When Ag2CuZr [I-4m2] is calculated with optB88-vdW, the density of states N(E) averaged over approximately EF ± 0.2 eV is 0.816 states/eV per atom and the mean Fermi velocity ⟨vF⟩ is 3.939 10⁵ m/s.

We ran r2SCAN+D4 on MgCdZnO3 [P-3m1] (-1% uniaxial strain along [0001]) and found that its static dielectric constant κ is 16.6.

When Ga4S2SeTe [Cm] is calculated with vdW-DF-C09, the volume is 24.7 Å³/atom.

We ran rSCAN on BaCaGe2Zn2 [P-3m1] and found that its density of states N(E) averaged over approximately EF ± 0.2 eV is 0.167 states/eV per atom.

We ran r2SCAN on Ni6SnTa [P4/mmm] (+1% isotropic strain within the (110) plane) and found that its strain component in the direction normal to (110) is -0.705 %.

We ran r2SCAN on Mg2KInS4 [I-42m] and found that its lowest Γ-point phonon frequency excluding acoustic modes (imaginary reported as negative) is 87.39 cm⁻¹, its mean high-frequency relative permittivity is 4.130, its static refractive index n(0) averaged over directions is 2.032 and its refractive index difference ne − no is -0.027.

When HfP2V3 [I4mm] (-0.75% isotropic strain within the (110) plane) is calculated with r2SCAN, the density of states N(E) averaged over approximately EF ± 0.2 eV is 0.706 states/eV per atom, the total energy per atom referenced to zero strain is 2.332 meV/atom and the mean biaxial stress (tension positive) is -3.634 GPa.

When CuRh2Si [Fm-3m] is calculated with r2SCAN (remark: without LO-TO splitting), the highest optical phonon frequency at Γ is 263 cm⁻¹.

When BaBrClH [Pm] is calculated with LDA (remark: doubtful: it includes the strain energy of another functional's geometry), the formation energy from the elements is -1.99 eV atom⁻¹.

We ran PET-MAD-S 1.6 (machine-learned potential) on CdHg3SeS2Te [Cm] and found that its B0 is 48 GPa.

We ran AM05 on Au2BaGaMg [I-4m2] and found that its formation energy from the elements is -0.55 eV atom⁻¹.

We ran SCAN on Ge2Ni2PdV [P4mm] and found that its density of states N(E) averaged over approximately EF ± 0.2 eV is 0.857 states/eV per atom.